Simulation summary

Calculations on InBPSb (Pmm2) with WC (remark: doubtful: it includes the strain energy of another functional's geometry) yield an energy of formation of 0.17 eV/atom.
Calculations on GaAl₂AsSb₂ (P3m1) with DFT-PBE yield an energy of formation of -0.23 eV/atom.
With DFT-PBEsol, we obtain for AlTaO₄ (aluminum tantalate) (Pnc2) an energy of formation of -2.96 eV/atom.
With DFT-PBE, we obtain for SnSSe (Imm2) (remark: doubtful: it includes the strain energy of another functional's geometry) an energy of formation of -0.04 eV/atom.
With PET-OMat-S (machine-learned potential), we obtain for WZrS2Se2 (P3m1) (remark: doubtful: it includes the strain energy of another functional's geometry) an energy of formation of -0.90 eV/atom.
Calculations on Sn₂GeC (P-4m2) with vdW-DF2 yield an energy of formation of 0.62 eV/atom.
Calculations on PbBi2ZrO6 (R3) (R3 order with 80% unlike pairs) with DFT (LDA) yield an energy of formation of -2.11 eV/atom.
Calculations on W₂MoSi₆ (C222) with PW91 (remark: doubtful: it includes the strain energy of another functional's geometry) yield an energy of formation of -0.29 eV/atom.